cubic AsFeMn2 (F-43m, #216); DFT (r2SCAN); cell volume per atom 13 Å^3/atom